DFT results

* Rb2Sc2Sb2S (space group I4/mmm): r2SCAN+rVV10 distance between the nearest scandium and sulfur atoms 2.46 Å, distance between the nearest scandium and antimony atoms 3.11 Å, distance between the nearest rubidium and sulfur atoms 3.31 Å
* Sc5CoRu4 (space group P4/mmm): DFT (r2SCAN) distance between the nearest scandium and cobalt atoms 2.74 Å, distance between the nearest scandium and ruthenium atoms 2.74 Å
* Ta7Nb2Pd (space group P-1, #2): DFT (r2SCAN) smallest tantalum–tantalum separation d_min 2.79 Å, distance between the nearest tantalum and niobium atoms 2.81 Å, distance between the nearest tantalum and palladium atoms 2.81 Å
* Tl2Pb3ZrSe6 (space group C2/m, #12): r2SCAN+rVV10 distance between the nearest zirconium and selenium atoms 2.73 Å, distance between the nearest lead and selenium atoms 2.92 Å, distance between the nearest thallium and selenium atoms 3.13 Å
* Ca5Ga2Si (space group I4/mcm, #140): DFT (r2SCAN) smallest gallium–gallium separation d_min 2.44 Å, distance between the nearest calcium and gallium atoms 3.14 Å, distance between the nearest calcium and silicon atoms 3.27 Å
* ZrNi8 (space group I4/mmm, #139): DFT (r2SCAN) smallest nickel–nickel separation d_min 2.42 Å, distance between the nearest zirconium and nickel atoms 2.59 Å
* Zr6WRh5 (space group Immm): DFT (r2SCAN) distance between the nearest zirconium and rhodium atoms 2.81 Å, distance between the nearest zirconium and tungsten atoms 2.84 Å
* AgNiF3 (space group Pnma): r2SCAN+U distance between the nearest nickel and fluorine atoms 2.01 Å, distance between the nearest silver and fluorine atoms 2.41 Å
* V3Te2Se4 (space group P3m1): r2SCAN+rVV10 distance between the nearest vanadium and selenium atoms 2.52 Å, distance between the nearest vanadium and tellurium atoms 2.67 Å
* Nb2RhIr3 (space group Cmmm, #65): DFT (r2SCAN) distance between the nearest niobium and iridium atoms 2.69 Å, distance between the nearest niobium and rhodium atoms 2.72 Å
* CsRbSiSe2S (space group C2/m): r2SCAN+rVV10 distance between the nearest silicon and sulfur atoms 2.21 Å, distance between the nearest silicon and selenium atoms 2.21 Å, distance between the nearest rubidium and selenium atoms 3.39 Å, distance between the nearest cesium and selenium atoms 3.58 Å
* GdIrGe2 (space group Immm): DFT (r2SCAN) distance between the nearest iridium and germanium atoms 2.46 Å, smallest germanium–germanium separation d_min 2.48 Å, distance between the nearest gadolinium and germanium atoms 2.96 Å, distance between the nearest gadolinium and iridium atoms 3.18 Å